Calculated properties

Task: estimate the HSE06 hybrid DFT result for Ba2Li2PSb(11-20) [P-6m2, no. 187] (d_slab = 9.4 Å).
Answer: mean nearest-neighbour distance 2.757 angstrom, film thickness measured between the outermost atomic centers 9.426 angstrom and separation of the closest pair of atoms 2.251 angstrom

Q: What does HSE06 hybrid DFT give for MgCa2O3(010) [Immm, no. 71] (d_slab = 11.6 Å)?
A: The mean nearest-neighbour distance is 2.232 angstrom, the film thickness measured between the outermost atomic centers is 9.396 angstrom and the separation of the closest pair of atoms is 2.167 angstrom.

Task: estimate the r2SCAN meta-GGA result for AuMgBa(10-10) [P-62m, no. 189] (d_slab = 7.0 Å).
Answer: mean nearest-neighbour distance 3.018 angstrom, film thickness measured between the outermost atomic centers 5.891 angstrom and separation of the closest pair of atoms 2.848 angstrom

Task: estimate the HSE06 hybrid DFT result for the (110) surface of Al2PSb [I-42d] (6.2 Å film).
Answer: mean nearest-neighbour distance 2.413 angstrom, film thickness measured between the outermost atomic centers 4.841 angstrom and separation of the closest pair of atoms 2.310 angstrom

Task: estimate the r2SCAN meta-GGA result for CaBe2Ge2-type Ni2CeAs2(100) (d_slab = 4.2 Å).
Answer: mean nearest-neighbour distance 2.412 angstrom, film thickness measured between the outermost atomic centers 2.808 angstrom and separation of the closest pair of atoms 2.352 angstrom

Q: What does r2SCAN meta-GGA give for AuLa2Ge(110) [Fm-3m, no. 225] (d_slab = 7.9 Å)?
A: The mean nearest-neighbour distance is 3.191 angstrom, the film thickness measured between the outermost atomic centers is 5.361 angstrom and the separation of the closest pair of atoms is 3.114 angstrom.

Task: estimate the r2SCAN meta-GGA result for Au2Pd5Sb(100) [I4/mmm, no. 139] (d_slab = 8.2 Å).
Answer: mean nearest-neighbour distance 2.724 angstrom, film thickness measured between the outermost atomic centers 6.172 angstrom and separation of the closest pair of atoms 2.665 angstrom

Q: What does HSE06 hybrid DFT give for SrO3(100) [Aea2, no. 41] (d_slab = 8.8 Å)?
A: The mean nearest-neighbour distance is 1.691 angstrom, the film thickness measured between the outermost atomic centers is 7.364 angstrom and the separation of the closest pair of atoms is 1.420 angstrom.

Task: estimate the r2SCAN meta-GGA result for the (101) surface of V5Mo4Rh [P4/mmm] (8.9 Å film).
Answer: mean nearest-neighbour distance 2.500 angstrom, film thickness measured between the outermost atomic centers 7.957 angstrom and separation of the closest pair of atoms 2.358 angstrom

Task: estimate the r2SCAN meta-GGA result for the (110) surface of Ti4AuZn [P4/mmm] (6.4 Å film).
Answer: mean nearest-neighbour distance 2.695 angstrom, film thickness measured between the outermost atomic centers 4.610 angstrom and separation of the closest pair of atoms 2.590 angstrom

Task: estimate the r2SCAN meta-GGA result for Ga4NiRu2La(10-10) [R-3m, no. 166] (d_slab = 4.8 Å).
Answer: mean nearest-neighbour distance 2.493 angstrom, film thickness measured between the outermost atomic centers 4.414 angstrom and separation of the closest pair of atoms 2.341 angstrom

Q: What does r2SCAN meta-GGA give for Hg3STe2(100) [Cmc2_1, no. 36] (d_slab = 6.7 Å)?
A: The mean nearest-neighbour distance is 2.662 angstrom, the film thickness measured between the outermost atomic centers is 4.847 angstrom and the separation of the closest pair of atoms is 2.570 angstrom.